{"compound": "SrMgZn2Si2", "space_group": "C2/m, no. 12", "method": "AM05", "electronic density of states near the Fermi level (within about 0.4 eV) [states/eV per atom]": 0.214}
{"compound": "Ti5TaCo6", "system": "(010)-oriented slab, roughly 12 Å in thickness, a {110} face of the cubic parent, outermost cobalt substituted with iridium", "method": "BLYP", "electronic density of states near the Fermi level (within about 0.2 eV) [states/eV per atom]": 1.010, "spin polarisation in the vicinity of the Fermi level [%]": 17.72, "maximum site-projected spin moment [μB]": 0.617}